c-BN, C substituting for B (C_B), charge -1, C relaxed off the site
functional: DFT-PBEsol
d(C–N) for the nearest N atom among the neighbours of C and of its original site: 1.47 Å
radial force constant for the shortest C–N contact (counting N atoms neighbouring C or its unrelaxed site): 18.3 eV/Å²
C–N distance for the 2nd to 3rd nearest N atoms among the neighbors of C and of its initial site: 1.48 Å
spring constant for stretching between carbon and each of the 2nd through 3rd closest nitrogen atoms adjacent to it or to its initial position: 15.0 eV/Å²
d(C–B) for the nearest B atom among the neighbours of C and of its original site: 1.66 Å
radial force constant for the shortest C–B contact (counting B atoms neighbouring C or its unrelaxed site): 7.0 eV/Å²